With transition-state theory on HSE06-D3(BJ)//r2SCAN+rVV10, we obtain for the reaction Mo(CO)6 → Mo(CO)5* + CO at a full inhibitor layer of benzotriazole (bound by benzotriazole + OH* → C6H4N3* + H2O; 2.1 per nm²) on OH-terminated amorphous SiO2 (4.1 OH nm⁻²) (1.45 nm² supercell, gas pressure 10 Pa) (remark: not checked against measurements; one patch of a glass that a learned potential made; the slab has a lower form; with estimated vibrations) a Arrhenius activation energy of the reaction from the adsorbed state (250 °C) of 1.43 eV, a log10 of the rate constant of the reaction from the adsorbed state in s⁻¹ (250 °C) of -1.7, a log10 of the reverse rate constant in s⁻¹ (250 °C) of 7.5, a Arrhenius activation energy of desorption of the gaseous product (250 °C) of 0.15 eV, a log10 of the rate constant of desorption of the gaseous product in s⁻¹ (250 °C) of 12.1 and a log10 of the reaction probability per collision (250 °C) of -11.7.
Calculations on Cu substituting for Si at the Σ7 (321)[-111] symmetric tilt grain boundary in diamond-cubic Si (substituting on the most compressed Si site, charge 0, one solute atom per 1.66 nm²) with DFT-r2SCAN (remark: not checked against measurements) yield a segregation energy from a substitutional site in bulk Si (negative if bound) of -0.81 eV.